Simulation summary

hexagonal LiTiNO in P-6m2, No. 187 by RPA@r²SCAN => E<sub>form</sub> -1.99 eV atom⁻¹
monoclinic ordered Sc<sub>0.5</sub>In<sub>0.25</sub>Al<sub>0.25</sub>N in Cm, No. 8 by PBEsol => E<sub>form</sub> -1.26 eV atom⁻¹
NbZn2Ga in P4/mmm by HSE06 (remark: doubtful: it includes the strain energy of another functional's geometry) => E<sub>form</sub> -0.32 eV atom⁻¹
monoclinic ordered HgS<sub>0.25</sub>Se<sub>0.75</sub> in Cm, No. 8 by LDA (remark: doubtful: it includes the strain energy of another functional's geometry) => E<sub>form</sub> -0.18 eV atom⁻¹
orthorhombic ordered Hf<sub>0.25</sub>Zr<sub>0.75</sub>N in Pmmm, No. 47 by r²SCAN => E<sub>form</sub> -1.93 eV atom⁻¹
tetragonal HfRu<sub>2</sub>Sb<sub>2</sub> in I4/mmm, No. 139 by WC => E<sub>form</sub> 0.21 eV atom⁻¹
monoclinic RbKPdBr<sub>2</sub>Cl<sub>2</sub> in P2/m, No. 10 by HSE06 => E<sub>form</sub> -1.48 eV atom⁻¹
HfVS2Te2 in P-3m1 by r²SCAN+rVV10 => E<sub>form</sub> -0.90 eV atom⁻¹
orthorhombic LaHf<sub>3</sub> in Cmmm, No. 65 by BEEF-vdW => E<sub>form</sub> 0.28 eV atom⁻¹
orthorhombic LuRhPt in Imma, No. 74 by r²SCAN+SOC => E<sub>form</sub> -0.98 eV atom⁻¹
monoclinic ordered Ba<sub>0.5</sub>Sr<sub>0.5</sub>LaAu<sub>2</sub>Sn<sub>2</sub> in C2/m, No. 12 by HSE06 => E<sub>form</sub> -0.84 eV atom⁻¹
tetragonal B2La2NiPtRh4 in #139 by HSE06 => E<sub>form</sub> -0.86 eV atom⁻¹